Calculated properties

crystal, case, theory, remark, result
chlorine incorporated in place of oxygen in an amorphous InGaZnO₄ network quenched at 270 kelvin per picosecond, "O site, d(O–Ga) = 1.82, 1.84 Å and d(O–In) = 2.31 Å in the pristine structure, EF = E_CBM, chemical potentials from ½Cl₂ and ½O₂", HISS, a learned potential made the glass; not checked against measurements; one site in one model; may include the glass's own relaxation; includes a lasting rearrangement of the glass, formation energy (charge -1) 2.74 eV
SiHCl(ads) on Mo(110), -, optB88-vdW//rev-vdW-DF2, the same calculation in rev-vdW-DF2 missed its lab check, "formation energy (against SiH4(g), HCl(g) and H2(g)) -2.58 eV"
AlH₃Br(ads) on W(110), -, rev-vdW-DF2, this method missed its lab check, "formation energy (against Al(s), HBr(g) and H2(g)) -4.08 eV"
CH₃O(ads) on CO-precovered Rh(111) with a CO areal density of 6.0 × 10^14 cm⁻², 1.01 nm² surface supercell, rev-vdW-DF2, this method missed its lab check on clean surfaces, "formation energy (against CH4(g), H2O(g) and H2(g)) 0.61 eV; change in adsorption energy from the clean surface (positive if weaker) -0.23 eV"
interstitial oxygen in amorphous indium zinc oxide (In:Zn = 1:1), "at a site where it rests at charge 0 as a peroxide ion, with O bonded to Zn at 2.04 Å, In at 2.21 Å, Zn at 2.27 Å, and O bonded to Zn at 2.07 Å, In at 2.17 Å, Zn at 2.28 Å, Fermi level at the conduction band minimum, against ½O2", DD-PBE0, "a learned potential made the glass; not checked against measurements, and a related check on crystals missed; a single hole may be bound too weakly; one site in one model", formation energy (charge -1) 0.06 eV
cyclo[CH(SiI2)CHCHCHCH] adsorbed on Si-terminated ZrSi2(021) (axes c < a < b), -, optB88-vdW//rev-vdW-DF2, "the same calculation in rev-vdW-DF2 missed its lab check; some starts fell apart, so it may be short-lived", "formation energy (against HI(g), SiH4(g), CH4(g) and H2(g)) 2.90 eV"
"Mo₂N(001) slab (β phase, Mo/N termination) with Mo(NH₃)F₃ adsorbed", -, RPBE//rev-vdW-DF2, the same calculation in rev-vdW-DF2 missed its lab check, "formation energy (against Mo(s), HF(g), NH3(g) and H2(g)) -3.05 eV"
TiH(NH2)F adsorbed on N/Ti-terminated TiN(100), -, optB88-vdW//rev-vdW-DF2, the same calculation in rev-vdW-DF2 missed its lab check, "formation energy (against Ti(s), HF(g), NH3(g) and H2(g)) -3.65 eV"
AlH(Me-amd) adsorbed on Al-terminated RuAl(100), "Me-amd: N,N'-dimethylacetamidinate", rev-vdW-DF2, "this method missed its lab check; some starts fell apart, so it may be short-lived", "formation energy (against Al(s), CH4(g), NH3(g) and H2(g)) 2.37 eV"
SiFCH₃(ads) on CoSi(100) with Co/Si termination, -, RPBE//rev-vdW-DF2, the same calculation in rev-vdW-DF2 missed its lab check, "formation energy (against CH4(g), SiH4(g), HF(g) and H2(g)) -1.04 eV"
O vacancy near the interface of Hf₀.₅Zr₀.₅O₂ on SiO₂ on Si(001), "1.8 Å into the amorphous Hf0.5Zr0.5O2 from interface 3, the second interface of SiO2 with Hf0.5Zr0.5O2, at a site bonded to 1 Hf + 1 Si, Fermi level at the VBM of Si, against O2 molecules", r2SCAN, one site in one model; not converged with the cell's size; not checked against measurements, formation energy (charge +1) 7.54 eV
"C2(ads) on TiSi(210) (Si-term., b < c < a)", -, optB88-vdW//rev-vdW-DF2, the same calculation in rev-vdW-DF2 missed its lab check, formation energy (against CH4(g) and H2(g)) 3.48 eV
SiH3SiH2 adsorbed on Ni/Si-terminated NiSi(010) (axes b < a < c), -, r2SCAN+rVV10//rev-vdW-DF2, the same calculation in rev-vdW-DF2 missed its lab check; an adsorbate has partly split, formation energy (against SiH4(g) and H2(g)) -1.56 eV
interstitial N₂ molecule in a-InZnO with In:Zn = 1:2, "averaged over sites bordering voids, Fermi level at the bottom of the conduction band, N₂ gas as reference", HSE06 (relaxed in HSE06), a learned potential made the glass; not checked against measurements; without dispersion, formation energy (charge 0) 1.70 eV
Al(CH₃)₂Cl₂ on Al-terminated θ-CuAl₂(001), -, r2SCAN+rVV10//rev-vdW-DF2, "the same calculation in rev-vdW-DF2 missed its lab check; some starts fell apart, so it may be short-lived", "formation energy (against Al(s), CH4(g), HCl(g) and H2(g)) -2.91 eV"
chlorine substituting for oxygen in amorphous gallium zinc oxide with Ga:Zn = 5:1, "O site, d(Ga–O) = 1.84, 1.92, 1.96 Å in the defect-free cell, EF = E_CBM, chemical potentials from ½Cl₂ and ½O₂", HISS, a learned potential made the glass; not checked against measurements; one site in one model, formation energy (charge +1) 3.52 eV; formation energy (charge -1) 3.76 eV
CCN(ads) on Ir(111), -, rev-vdW-DF2, this method missed its lab check, "formation energy (against CH4(g), NH3(g) and H2(g)) 3.62 eV"
CHC(CH)O(ads) on Ru(10-15), -, optB88-vdW//rev-vdW-DF2, the same calculation in rev-vdW-DF2 missed its lab check, "formation energy (against CH4(g), H2O(g) and H2(g)) 2.76 eV"
a-HfO₂/a-InGaZn₄O₇ interface with a nearby oxygen vacancy, "at a depth of 0.2 Å in amorphous HfO₂ from interface 1, with 2 Hf and 1 Zn nearest neighbors, EF = E_VBM of a-InGaZn₄O₇, relative to molecular O₂", r2SCAN, one site in one model; the defect moves or rebonds away from this site; a lower structure may be missing; not checked against measurements, formation energy (charge +2) -1.29 eV
NbH2Cp adsorbed on Si-terminated NbSi2(10-12), -, optB88-vdW//rev-vdW-DF2, the same calculation in rev-vdW-DF2 missed its lab check; the surface itself rearranges, "formation energy (against Nb(s), CH4(g) and H2(g)) 2.69 eV"
chlorine substituting for oxygen in amorphous indium zinc oxide with In:Zn = 5:1, "O site, d(In–O) = 2.04, 2.11, 2.15 Å in the defect-free cell, EF = E_CBM, chemical potentials from ½Cl₂ and ½O₂", HSE06 (relaxed in HSE06), a learned potential made the glass; not checked against measurements; one site in one model; includes a lasting rearrangement of the glass, formation energy (charge -1) 3.83 eV
atomic O adsorbed on Si-terminated C54-TiSi2(111), -, optB88-vdW//rev-vdW-DF2, the same calculation in rev-vdW-DF2 missed its lab check, formation energy (against H2O(g) and H2(g)) -1.21 eV
interstitial fluorine in amorphous indium zinc oxide (In:Zn = 2:1), "site where it relaxes to a fluoride ion in the -1 charge state, d(F–Zn) = 2.04 Å, d(F–In) = 2.21, 2.54 Å, EF = EC, μ_F = ½E(F₂)", HISS, a learned potential made the glass; not checked against measurements; one site in one model, formation energy (charge -1) -2.97 eV
interstitial O in amorphous In-Ga-Zn oxide (In:Ga:Zn = 4:2:3), "mean over 3 sites with 3 In + 1 Zn around the defect's anion, Fermi level at the conduction band minimum, against ½O2", HSE06, "a learned potential made the glass; not checked against measurements, and a related check on crystals missed", formation energy (charge -2) -0.98 eV
SiClF2 adsorbed on Si-terminated Mo3Si(110), -, RPBE//rev-vdW-DF2, the same calculation in rev-vdW-DF2 missed its lab check, "formation energy (against HF(g), SiH4(g), HCl(g) and H2(g)) -3.43 eV"
TaCp2 adsorbed on Si-terminated TaSi2(10-12), -, r2SCAN+rVV10//rev-vdW-DF2, the same calculation in rev-vdW-DF2 missed its lab check, "formation energy (against Ta(s), CH4(g) and H2(g)) 11.11 eV"
CNH* on Si-terminated t-WSi₂(112), -, r2SCAN+rVV10//rev-vdW-DF2, the same calculation in rev-vdW-DF2 missed its lab check; the surface itself rearranges, "formation energy (against CH4(g), NH3(g) and H2(g)) 2.08 eV"
"cyclo[CCHCHCHCH]/HfSi(210) (Si termination, b < c < a)", -, rev-vdW-DF2, this method missed its lab check, formation energy (against CH4(g) and H2(g)) 4.66 eV
AlH(CH3)2I adsorbed on Al-terminated Al3Ta(110), -, rev-vdW-DF2, this method missed its lab check, "formation energy (against Al(s), CH4(g), HI(g) and H2(g)) -1.31 eV"
interstitial O in amorphous In-Zn oxide (In:Zn = 1:3), "at a site where it rests at charge 0 as a peroxide ion, with O bonded to Zn at 2.06 Å, Zn at 2.06 Å, In at 2.40 Å, and O bonded to Zn at 1.96 Å, Zn at 2.16 Å, Zn at 2.24 Å, Fermi level at the conduction band minimum, against ½O2", HISS, "a learned potential made the glass; not checked against measurements, and a related check on crystals missed; one site in one model; includes a lasting rearrangement of the glass", formation energy (charge -2) -1.56 eV
fluorine substituting for oxygen in amorphous indium gallium oxide with In:Ga = 1:5, "mean over 3 sites with 3 Ga around the defect's anion, Fermi level at the conduction band minimum, against ½F2 and ½O2", HSE06, "a learned potential made the glass; not checked against measurements; some of its traps are shallow in r2SCAN, and may ionise in a larger cell", formation energy (charge -1) 0.56 eV
Pt(CO)2 adsorbed on Si-terminated PtSi(011) (axes b < a < c), -, rev-vdW-DF2, this method missed its lab check, "formation energy (against Pt(s), CH4(g), H2O(g) and H2(g)) 2.99 eV"